Computed values

orthorhombic Cs2Se5 [P2_12_12_1]; r2SCAN+rVV10; nearest-neighbour spacing d(Se–Se) 2.33 Å; Cs–Se nearest-neighbor distance 3.52 Å